Task: estimate the rev-vdW-DF2 result for solid Ru(C10H18N2P)2(nbd) (C10H18N2P has SMILES CC(C)(C)c1n[n-]c(C(C)(C)C)p1) (molecular solid, space group P-1, 2 f.u. per primitive cell, ordered approximation to the disordered crystal).
Answer: density 1.355 g/cm³

Q: What does scalar-relativistic r²SCAN give for a single gas-phase pair of neutral In and Re atoms (for the lowest state found, signed by the polarity of the rhenium end)?
A: The dipole moment (0.9 Å apart) is 1.53 D, the dipole moment (1 Å apart) is 2.04 D, the dipole moment (1.1 Å apart) is 2.26 D, the dipole moment (1.2 Å apart) is 1.92 D, the dipole moment (1.3 Å apart) is 3.62 D and the dipole moment (1.4 Å apart) is 2.08 D.

Q: What does HSE06 ΔSCF on r²SCAN+rVV10 geometries give for a surface Hf atom (bonded to 3 O and 4 F, and to O of the adsorbate; 2.1 Å below the adsorbate-free surface's top heavy atom) beside intact adsorbed MeOH on fluorinated (-111) surface of monoclinic HfO2 with 18.3 F atoms per nm² (adsorption density 0.76 nm⁻²) (remark: its lab check passed, but had no case like this; the surface is metastable, as it has a lower form; its calibration, in a metal, may not carry over; a bond of the surface opens; less sure for a transition metal in a compound)?
A: The core-level Hf 4f7/2 binding energy (from the vacuum level of the adsorbate-free surface, calibrated to one measured line) is 24.96 eV.

Q: What does r²SCAN+rVV10 give for an inhibitor layer of ethanol (bound by EtOH → C2H5O* + ½ H2) on clean TiN(100) (0.6 molecules per nm² in a 1.78 nm² surface cell)?
A: The work function is 2.85 eV.

Q: What does HSE06 + Boltzmann transport with a constant mean free path give for Pt2Sn3 [P6_3/mmc, No. 194] (DFT-r2SCAN optimised crystal structure) (remark: the same calculation in r2SCAN missed its lab check; so anisotropic that a polycrystal's value can lie far from the mean)?
A: The apparent carrier density from the size of the mean Hall coefficient at 295 K is 12.3 ×10²² cm⁻³ and the Hall mobility at 295 K per nm of mean free path is 0.340 cm²/(V s).

Task: estimate the PBEsol (partly with r²SCAN force constants) + T-matrix and Boltzmann transport result for P replacing N (PN) in w-AlN (N_defect = 1E+20 cm-3, zero defect charge) (remark: the same calculation in r2SCAN missed its lab check).
Answer: mean phonon-defect scattering rate from the force-constant change alone (2 THz) 0.32 ns⁻¹, mean phonon-defect scattering rate from the force-constant change alone (3 THz) 2.2 ns⁻¹, mean phonon-defect scattering rate from the force-constant change alone (4 THz) 10 ns⁻¹, mean phonon-defect scattering rate from the force-constant change alone (6 THz) 140 ns⁻¹, mean phonon-defect scattering rate from the force-constant change alone (8 THz) 95 ns⁻¹ and mean phonon-defect scattering rate from the force-constant change alone (12 THz) 62 ns⁻¹

Task: estimate the PBEsol + non-self-consistent spin-orbit coupling on rescaled r²SCAN geometries result for a free-standing [001] nanowire (d = 0.44 nm) of PtSi [Pnma, No. 62] (6 atoms/cell, cell formula Pt3Si3) (remark: partly reconstructed from the ideal cut).
Answer: density of states at the Fermi level (broadened, with the Fermi level inside its gap) 0.0274 states/(eV atom)

Q: What does ωB97M-V//ωB97X-D3(BJ) give for the gas-phase ion-pair formation e⁻ + AlMe3(py) → AlMe3⁻ + pyridine⁺ + e⁻ (py: pyridine) (remark: not checked against measurements)?
A: The thermochemical threshold energy at 0 K is 10.39 eV.

Task: estimate the PBE0-D3(BJ)//ωB97X-D3(BJ) result for the gas-phase ion-pair formation e⁻ + acnac → CH3NCCHC(O)CH3⁺ + CH3⁻ + e⁻ (parent molecule: the neutral radical of the 4-methylamino-3-penten-2-onato ligand) (remark: not checked against measurements).
Answer: thermochemical threshold energy at 0 K 9.79 eV

Task: estimate the scalar-relativistic r²SCAN result for an isolated pair of neutral Ne and Sb atoms (lowest electronic state found, classical scattering by the repulsive part of the potential, by centre-of-mass energy) (remark: not checked against measurements).
Answer: momentum-transfer cross section (at 100 eV) 3.46 Å², momentum-transfer cross section (at 300 eV) 2.09 Å², momentum-transfer cross section (at 1000 eV) 1.02 Å² and momentum-transfer cross section (at 3000 eV) 0.478 Å²

Task: estimate the HSE06 on r²SCAN+rVV10 geometries result for (Mg, Ti)-codoped w-AlN with Mg on 8.33% and Ti on 8.33% of cation sites (zero external stress, single Al40Mg4Ti4N48 SQS cell, concerted ferroelectric switching via layered hexagonal geometry).
Answer: computed band gap (at the transition state) 2.48 eV

Task: estimate the HSE06 on r²SCAN geometries result for an In atom (bonded to 5 O; 2.75 Å from the defect) at interstitial H (charge -1; as H on metal; nearest metals Ga at 1.5 Å, Ga at 2.1 Å, In at 2.8 Å, Ga at 2.8 Å and In at 2.9 Å) in amorphous In-Ga mixed oxide with a molar In-to-Ga ratio of 1:2 (remark: such values missed their lab check, which had only other elements; a learned potential made the glass; usually not the lowest form at this charge).
Answer: quadrupole coupling C_Q of ¹¹⁵In -141 MHz

Q: What does r²SCAN + T-matrix and Boltzmann transport give for F on N's site in BN [F-43m] (neutral, 1e20 defects/cm³, 300 K, relaxation-time approximation) (remark: this method missed its lab check; rough, as a distortion around the defect is nearly unstable)?
A: The phonon frequency (below which 50% of the heat is carried) is 10 THz and the phonon mean free path (below which 50% of the heat is carried) is 120 nm.

Task: estimate the RPBE at r²SCAN's lattice result for N replacing O (NO) in β-Ga2O3 [C2/m, No. 12] (charge -1, at a 4-fold site of O, Cs symmetry, local vibrational mode: the only one, mainly a stretch of Ga-N) (remark: its lab check passed, but had no case like this; may lie within the host's longitudinal optical band).
Answer: harmonic wavenumber 834 cm-1

Task: estimate the DFT (LDA) result for Sc-substituted polar orthorhombic ZrO2 with Sc on 6.25% of cation sites and 1.56% of the O sites vacant to compensate it (Zr30Sc2O63 SQS (one configuration), (111) film strained biaxially by -1%, collective polarization reversal, o-t-o path) (remark: the same calculation in r2SCAN+rVV10 missed its lab check; probably an upper bound; real films switch at far lower fields).
Answer: intrinsic coercive field from the path's steepest slope (forward) 8.2 MV/cm and intrinsic coercive field from the path's steepest slope (backward) 8.7 MV/cm

Q: What does B2GP-PLYP-D3(BJ)//ωB97X-D3(BJ) give for the gas-phase dissociative electron attachment e⁻ + HiPr-amd → CH3CHNHC(CH3)NCH(CH3)2⁻ + CH3 (parent molecule: N,N'-diisopropylacetamidine) (remark: not checked against measurements)?
A: The thermochemical threshold energy at 0 K is 3.25 eV.

Q: What does r²SCAN-D4//PBE0-D3(BJ) give for the gas-phase reaction GeMe3(NEtMe) → GeMe3(NHMe) + C2H4 (remark: not checked against measurements)?
A: The reaction enthalpy at 298 K is 81.2 kJ/mol.

Q: What does r²SCAN+rVV10//rev-vdW-DF2 give for CF3C(O)O adsorbed on the Rh (111) facet (remark: the same calculation in rev-vdW-DF2 missed its lab check; the slab's lower magnetic state isn't used)?
A: The formation energy (against H2O(g), CH4(g), HF(g) and H2(g)) is 3.84 eV.

Task: estimate the hybrid DFT (HSE06) result for Na on In's site in InAl7N8 [Cm] (an ordered alloy) (remark: a charge may not be stable; the host's gap may be too narrow).
Answer: transition level above valence band (-1/-2) 1.93 eV and transition level below conduction band (-1/-2) 2.62 eV

Q: What does B3LYP-D4/C-PCM give for the first transition state in the aqueous cleavage of the Si-O bond of SiH(SiH3)2-OH (a cluster model of silicon) by HF2⁻ (3 further explicit waters, etchant at 1 mol/L, associative path; at this point: Si-F forms and 2 H transfers)?
A: The Si-O distance (bond to the leaving group) is 1.690 Å, the magnitude of the imaginary frequency is 114 cm-1, the Si-F distance (forming bond) is 2.154 Å and the angle between the forming bond and the bond to the leaving group is 84 degrees.

Task: estimate the LAK on r²SCAN geometries result for an O atom (bonded to 4 In; 3.10 Å from the defect) at an O vacancy holding two H (charge +2; as one H on metal and a hydroxyl; the missing O was bonded to 4 In; nearest metals In at 1.9 Å, In at 2.2 Å, In at 2.3 Å, In at 2.5 Å and In at 3.7 Å) in In2O3 in the amorphous state (remark: such values missed their lab check; a learned potential made the glass).
Answer: quadrupole coupling C_Q of ¹⁷O -2.24 MHz

Q: What does r²SCAN-D4//ωB97X-D3(BJ) give for the gas-phase ion-pair formation e⁻ + NiCl2(C2H4) → NiCl2⁻ + C2H4⁺ + e⁻ (remark: not checked against measurements)?
A: The thermochemical threshold energy at 0 K is 8.19 eV.

Q: What does r²SCAN + T-matrix and Boltzmann transport give for Ag replacing Si (AgSi) in zinc-blende SiC (neutral defect with 3 unpaired electrons, concentration 1 × 10²⁰ cm⁻³) (remark: this method missed its lab check; leaves out scattering by the defect's spin or reorientation; may not be converged in the phonon mesh)?
A: The lattice thermal conductivity at 300 K (with only the defect's mass change) is 219 W/(m K) and the lattice thermal conductivity at 300 K (with only the defect's force-constant change) is 287 W/(m K).

Task: estimate the a mean-field microkinetic model on optB88-vdW//rev-vdW-DF2 (worse than guessing on published processes) result for thermal ALD of CoAl on Al/Co-terminated CoAl(110) from CoCp2, then Al(N(CH3)2)3, then H2 (doses: 10 Pa for 2 s then 100 Pa for 10 s then 100 Pa for 10 s, with 5 s purges) (remark: this model missed its lab check; the model has no sink for the precursor's carbon, so any that stays limits growth; no growth of CoAl, with solid AlN favoured; that may be false, as this functional puts deposition too far uphill).
Answer: net Al growth per cycle (200 °C) 0.00 atoms/nm², net Co growth per cycle (200 °C) 0.00 atoms/nm², net Al growth per cycle (300 °C) 0.00 atoms/nm² and net Co growth per cycle (300 °C) 0.00 atoms/nm²